{"formula": "Rh(acac)(CO)₂* → Rh(CO)₂* + acac* on Rh(211) with 11.2 H per nm² preadsorbed", "case": "1.78 nm² cell, acac: acetylacetonate", "xc": "optB88-vdW//rev-vdW-DF2", "remark": "the same calculation in rev-vdW-DF2 missed its lab check on clean surfaces' barriers", "activation barrier relative to the adsorbed reactant [eV]": 0.40, "apparent activation barrier, referenced to the gas-phase reactant [eV]": -2.45, "ΔETS relative to the clean surface (gas-phase reference for both) [eV]": 1.26}
{"formula": "the reaction HCHO* → HCO* + H* on Ru(0001) precovered with 1.9 (Cp) per nm²", "case": "1.59 nm² cell", "xc": "RPBE//rev-vdW-DF2", "remark": "a reactant or product has no intact minimum", "activation barrier relative to the adsorbed reactant [eV]": 0.08}
{"formula": "reaction SiH2I2* → SiHI2* + H* on Si-terminated C54-TiSi2(111) precovered with 3.9 (Cp) per nm²", "case": "1.82 nm² cell", "xc": "r2SCAN+rVV10//rev-vdW-DF2", "remark": "the same calculation in rev-vdW-DF2 missed its lab check on clean surfaces' barriers; an adsorbed state may be short-lived; it may split as it lands; the layer has a lower arrangement that the search missed; the layer rearranges into a higher form than its reference, and a lower one may exist; only an estimate, as no saddle converged", "activation barrier relative to the adsorbed reactant [eV]": 1.21}
{"formula": "reaction AlCpI2* → AlCpI* + I* on Al-terminated Ni2Al3(10-11)", "xc": "r2SCAN+rVV10//rev-vdW-DF2", "remark": "the same calculation in rev-vdW-DF2 missed its lab check; an adsorbate's ring lies on the surface, and has nearly left its metal", "activation barrier relative to the adsorbed reactant [eV]": 0.18}
{"formula": "loss of one I atom from adsorbed SiF₂I to the Co/Si-terminated CoSi₂(110) surface, leaving SiF₂* and I*", "xc": "optB88-vdW//rev-vdW-DF2", "remark": "the same calculation in rev-vdW-DF2 missed its lab check", "activation barrier relative to the adsorbed reactant [eV]": 0.12}
{"formula": "reaction Ni(tmeda)Cl2* → Ni(tmeda)Cl* + Cl* on Ni/Si-terminated NiSi(111) precovered with 2.6 H per nm²", "case": "1.54 nm² cell, tmeda: tetramethylethylenediamine", "xc": "rev-vdW-DF2", "remark": "this method missed its lab check on clean surfaces' barriers; an adsorbed state may be short-lived", "activation barrier relative to the adsorbed reactant [eV]": 0.16}
{"formula": "reaction AlH3(N(CH3)3)* → AlH2(N(CH3)3)* + H* on Al/Ir-terminated IrAl(110) precovered with 3.9 Al per nm²", "case": "1.02 nm² cell", "xc": "rev-vdW-DF2", "remark": "this method missed its lab check on clean surfaces' barriers; the surface itself rearranges; the barrier may be far too high, as the path may not begin at the reactant's lowest pose; the saddle has no imaginary mode on a rigid slab; an earlier saddle may be higher", "activation barrier relative to the adsorbed reactant [eV]": 0.31}
{"formula": "reaction Ti(N(CH3)2)2Cl2* → Ti(CH3NCH2)(N(CH3)2)Cl2* + H* on Al-terminated γ-TiAl(110) precovered with 3.7 CH3CH(CH2)CH3 per nm²", "case": "1.37 nm² cell", "xc": "r2SCAN+rVV10//rev-vdW-DF2", "remark": "the same calculation in rev-vdW-DF2 missed its lab check on clean surfaces' barriers; the surface itself rearranges; the barrier may be too high, as the path starts above the reactants' lowest state; the energy of spin polarization is rev-vdW-DF2's; the layer rearranges into a higher form than its reference, and a lower one may exist; may include a further rebuilding of the surface; the slab's lower magnetic state isn't used", "activation barrier relative to the adsorbed reactant [eV]": 2.14}
{"formula": "surface reaction CH₃CH₂I_ads → CH₂CH₂I_ads + H_ads on Mo(110) with 4.5 × 10¹⁴ cm⁻² of preadsorbed N(CH₃)₂", "case": "1.12 nm² cell", "xc": "RPBE//rev-vdW-DF2", "remark": "the program warned about an electronic state; the layer rearranges into a higher form than its reference, and a lower one may exist; a lower path, on which other bonds change too, may exist; a reactant or product has no intact minimum; the reactant is unbound in this method, so this means little", "activation barrier relative to the adsorbed reactant [eV]": 1.17}
{"formula": "splitting of adsorbed Ta(NH₂)I₄ into adsorbed Ta(NH₂)I₃ and one iodine adatom on the nitrogen-terminated (101̄1) plane of epsilon-phase TaN", "xc": "RPBE//rev-vdW-DF2", "activation barrier relative to the adsorbed reactant [eV]": 0.05}
{"formula": "reaction SiH2Cl2* → SiH2Cl* + Cl* on Si-terminated MnP-type RhSi(011) (axes b < a < c) precovered with 4.4 PF3 per nm²", "case": "1.58 nm² cell", "xc": "optB88-vdW//rev-vdW-DF2", "remark": "the same calculation in rev-vdW-DF2 missed its lab check on clean surfaces' barriers", "activation barrier relative to the adsorbed reactant [eV]": 1.48, "Ea of the reverse step, with the products adsorbed apart as the reference [eV]": 1.82, "apparent activation barrier, referenced to the gas-phase reactant [eV]": 1.02}
{"formula": "reaction Sc(MeCp)3* → Sc(cyclo[C(CH2)CHCHCHCH])(MeCp)2* + H* on Al/Sc-terminated Al3Sc(111) precovered with 6.9 H per nm²", "case": "2.03 nm² cell", "xc": "optB88-vdW//rev-vdW-DF2", "remark": "the same calculation in rev-vdW-DF2 missed its lab check on clean surfaces' barriers; the surface itself rearranges; the barrier may be too high, as the path starts above the reactants' lowest state; the search may have missed a lower arrangement of the layer", "activation barrier relative to the adsorbed reactant [eV]": 1.38}